compound, space group, method, D(EF) [per eV per atom]
CuZnP, C2, r²SCAN, 0.015